Formula, Space group, Case, Theory, Remark, Result
Cl₂Co₂O₄Sr₃, -, "(101) thin film, around 8 angstroms thick, outermost cobalt swapped out for manganese", GAM, -, workfunction 3.32 eV
InGa5Al2N8, P-4m2, "Si substituting for N (next to 1 Al and 3 Ga), 1 in 16", optB86b-vdW, doubtful: it includes the strain energy of another functional's geometry, ΔE_sub 5.37 eV
Ag4TeSeS6, P1, -, TPSS, doubtful, hole effective mass mh* harmonically averaged over directions 1.123 m₀
Ge₃NZr₅, P6₃/mcm, -, PET-MAD-S 1.6 (machine-learned potential), -, stiffness matrix element C44 68.57 GPa; ν_VRH 0.250
C3NH5Br, P-1, "sheet, 1 layer", HLE17, doubtful, conduction-band effective mass 3.53 m₀
BeMgSe₂, Cm, "neutral vacancy on the Se sublattice (next to 1 Be), 48-atom supercell, referenced to the pure elements", r²SCAN+D4, doubtful: it includes the strain energy of another functional's geometry, defect formation enthalpy ΔHf 4.26 eV
NaSbSe₂, C2/m, -, HSE06, -, atomic volume 25.6 Å³/atom
Nb4Ru5Zn, P4/mmm, -, HSE06, doubtful: it includes the strain energy of another functional's geometry, formation enthalpy -0.41 eV atom⁻¹
AlIn₅PSb₅, P1, "neutral antisite P on the Sb sublattice (site 2 of 5), 36-atom supercell, referenced to the pure elements", PBEsol+D3(BJ), doubtful: it includes the strain energy of another functional's geometry, defect formation enthalpy ΔHf 0.10 eV
Ag₃Ba₂PdSb₄, P4̄m2, "neutral vacancy on the Ba sublattice, 30-atom supercell, referenced to the pure elements", r2SCAN, -, defect formation enthalpy ΔHf 4.11 eV
ordered FrNa₀.₅Li₁.₅P, Pm, -, PBEsol, -, conduction-band effective mass 0.15 m₀
Ga₂NSc₆, Fm3̄m, "Zn dopant on a Ga site, 1 in every 8 substituted", HSE06, -, D(E) averaged from about 0.4 eV below to about 0.4 eV above EF 0.683 states/eV per atom
AgAu₅Ga₂, I4/mcm, "neutral vacancy on the Au sublattice (6-fold site), 32-atom supercell, referenced to the pure elements", PET-OMat-S (machine-learned potential), -, defect formation enthalpy ΔHf 0.09 eV
BiCa₂CdSb, Cmc2₁, "(100) slab, film thickness 9.3 Å", PBEsol, -, electron affinity χ 3.62 eV
ZrSn2O6, P-31m, "neutral O vacancy, 27-atom cell, from the pure elements", r2SCAN, -, defect formation enthalpy ΔHf 4.39 eV
ordered SrMgSi₀.₅Ge₀.₅, P4mm, "Pb dopant on a Mg site, 1 in every 8 substituted", MS-B86bl, -, D(E) averaged from about 0.4 eV below to about 0.4 eV above EF 0.252 states/eV per atom
Ba₂CI₂N₂, C2/m, -, r2SCAN, -, lattice parameter a 10.82 angstrom; cell parameter along the b axis 4.823 angstrom; unit cell dimension c 8.123 angstrom
MgGa2, P63/mmc, "(0001) surface, 3.4 Å film", r²SCAN+SOC, -, D(E) averaged from about 0.2 eV below to about 0.2 eV above EF 1.313 states/eV per atom
GaAl6BN8, P-4m2, "Ge substituting for Al (site 2 of 2), 1 in 12", r2SCAN, -, calculated maximum bandgap in the neighbourhood of the Fermi energy 2.923 eV; calculated energy separation between the highest filled and lowest empty states 0.000 eV
EuFe₂P₂, I4/mmm, "(101) slab, film thickness 3.5 Å", PBEsol, -, magnetic moment 2.07 μB per atom
tin sesquiselenide (Sn₂Se₃), R3̄m, "nanosheet, 3L", rVV10, -, D(E) averaged from about 0.2 eV below to about 0.2 eV above EF 0.489 states/eV per atom
Fr2Ni3Te4, Fmmm, "(110) surface, 8.6 Å film", HISS, "doubtful: the run may have ended in a false, metastable or unconverged electronic or spin state", calculated E_gap 0.00 eV
Al₂As₃In, Pmn2₁, "(100) slab, film thickness 6.2 Å", MS0, doubtful: it includes the strain energy of another functional's geometry, surface energy 0.79 J/m2
NdPdSb₂, P4/nmm, "Pt dopant on a Pd site, x_Pt = 25%", MS-PBEl, -, D(E) averaged from about 0.4 eV below to about 0.4 eV above EF 0.984 states/eV per atom; spin polarization P close to the Fermi level 40.53 %; net spin magnetization integrated over the cell 13.13 Bohr magnetons; largest local magnetic moment (spin contribution) 2.827 Bohr magnetons
F₆NaRe, Fm3̄m, "(001) slab, film thickness 8.4 Å", LDA, doubtful: it includes the strain energy of another functional's geometry, surface energy 0.25 J/m2
Mn₃Pd₁₂Sb, P4/mmm, -, PBEsol+DMFT, -, largest local d moment surviving at long times in the paramagnet 4.166 Bohr magnetons; highest instantaneous on-site magnetic moment of the d electrons 4.240 Bohr magnetons
In2AlN3, P63mc, "neutral N vacancy (next to 3 Al and 1 In), 48-atom cell", r2SCAN, -, calculated maximum bandgap in the neighbourhood of the Fermi energy 1.029 eV; calculated energy separation between the highest filled and lowest empty states 0.000 eV
InGa5As3Sb3, Cm, -, PET-OMat-S (machine-learned potential), -, formation enthalpy -0.20 eV atom⁻¹
GaAl2N2As, P1, "neutral Al vacancy (next to 1 N), 24-atom cell, from the pure elements", r2SCAN, -, defect formation enthalpy ΔHf 2.30 eV
CuIrRu, -, "(101) thin film, ~10 Å thick", r2SCAN, -, workfunction 4.69 eV
BaMg6Ag4, P-6m2, -, HSE06, -, calculated E_gap 0.00 eV
K2NiO2, -, "(110) film, about 11 Å thick, with Mn for the outermost Ni", PBEsol, -, workfunction 2.86 eV